| crystal | space group | system | method | remark | result |
|---|---|---|---|---|---|
| Cu2AuSbS4 | I-42m, #121 | p-type carriers | r2SCAN + spin-orbit coupling | The undoped crystal's own electrons and holes change the coefficient by 10 μV/K or more up to 10²⁰ per cm³ at 300 K, up to 10²⁰ at 600 K and up to 10²¹ at 900 K, and the second set's often at heavier doping and lower temperature too. Those values hang on the overlap, and on giving electrons and holes the same relaxation time. r2SCAN can close a real gap. HSE06 gives these bands a gap of 0.34 eV | Seebeck coefficient S at T = 600 K and doping concentration 1e+18 cm⁻³ 8 μV K⁻¹; Seebeck coefficient S at T = 600 K and doping concentration 1e+19 cm⁻³ 15 μV K⁻¹; Seebeck coefficient S at T = 600 K and doping concentration 1e+20 cm⁻³ 74 μV K⁻¹; Seebeck coefficient S at T = 600 K and doping concentration 1e+21 cm⁻³ 112 μV K⁻¹ |
| SrSnF6 | Fm-3m, #225 | electrons in the conduction band | r2SCAN + spin-orbit coupling | - | Seebeck coefficient S at T = 600 K and doping concentration 1e+18 cm⁻³ -541 μV K⁻¹; Seebeck coefficient S at T = 600 K and doping concentration 1e+19 cm⁻³ -344 μV K⁻¹; Seebeck coefficient S at T = 600 K and doping concentration 1e+20 cm⁻³ -161 μV K⁻¹; Seebeck coefficient S at T = 600 K and doping concentration 1e+21 cm⁻³ -45 μV K⁻¹ |
| MgAgSb | F-43m | electrons | r2SCAN + spin-orbit coupling | The undoped crystal's own electrons and holes change the coefficient by 10 μV/K or more up to 10²¹ per cm³ at 300 K, up to 10²¹ at 600 K and up to 10²¹ at 900 K, and the second set's often at heavier doping and lower temperature too. Those values hang on the overlap, and on giving electrons and holes the same relaxation time. r2SCAN can close a real gap. HSE06 gives these bands no gap | Seebeck coefficient S at T = 600 K and doping concentration 1e+18 cm⁻³ 0 μV K⁻¹; Seebeck coefficient S at T = 600 K and doping concentration 1e+19 cm⁻³ 0 μV K⁻¹; Seebeck coefficient S at T = 600 K and doping concentration 1e+20 cm⁻³ -2 μV K⁻¹; Seebeck coefficient S at T = 600 K and doping concentration 1e+21 cm⁻³ -16 μV K⁻¹ |
| Mg3MoO6 | R3, #146 | p-type carriers | r2SCAN + spin-orbit coupling | - | Seebeck coefficient S at T = 600 K and doping concentration 1e+18 cm⁻³ 828 μV K⁻¹; Seebeck coefficient S at T = 600 K and doping concentration 1e+19 cm⁻³ 629 μV K⁻¹; Seebeck coefficient S at T = 600 K and doping concentration 1e+20 cm⁻³ 432 μV K⁻¹; Seebeck coefficient S at T = 600 K and doping concentration 1e+21 cm⁻³ 242 μV K⁻¹ |
| BeSnP2 | I-42d, #122 | electrons in the conduction band | HSE06 + spin-orbit coupling | - | Seebeck coefficient S at T = 600 K and doping concentration 1e+18 cm⁻³ -561 μV K⁻¹; Seebeck coefficient S at T = 600 K and doping concentration 1e+19 cm⁻³ -364 μV K⁻¹; Seebeck coefficient S at T = 600 K and doping concentration 1e+20 cm⁻³ -182 μV K⁻¹; Seebeck coefficient S at T = 600 K and doping concentration 1e+21 cm⁻³ -84 μV K⁻¹ |
| Rb2CuTaS4 | Fddd, #70 | electrons in the conduction band | r2SCAN + spin-orbit coupling | - | Seebeck coefficient S at T = 600 K and doping concentration 1e+18 cm⁻³ -731 μV K⁻¹; Seebeck coefficient S at T = 600 K and doping concentration 1e+19 cm⁻³ -532 μV K⁻¹; Seebeck coefficient S at T = 600 K and doping concentration 1e+20 cm⁻³ -333 μV K⁻¹; Seebeck coefficient S at T = 600 K and doping concentration 1e+21 cm⁻³ -130 μV K⁻¹ |
| In3AsTe3 | Cm | holes | HSE06 + spin-orbit coupling | - | Seebeck coefficient S at T = 600 K and doping concentration 1e+18 cm⁻³ 312 μV K⁻¹; Seebeck coefficient S at T = 600 K and doping concentration 1e+19 cm⁻³ 359 μV K⁻¹; Seebeck coefficient S at T = 600 K and doping concentration 1e+20 cm⁻³ 186 μV K⁻¹; Seebeck coefficient S at T = 600 K and doping concentration 1e+21 cm⁻³ 45 μV K⁻¹ |
| orthorhombic CaGeO3 perovskite | - | electrons in the conduction band | HSE06 + spin-orbit coupling | - | Seebeck coefficient S at T = 600 K and doping concentration 1e+18 cm⁻³ -481 μV K⁻¹; Seebeck coefficient S at T = 600 K and doping concentration 1e+19 cm⁻³ -286 μV K⁻¹; Seebeck coefficient S at T = 600 K and doping concentration 1e+20 cm⁻³ -115 μV K⁻¹ |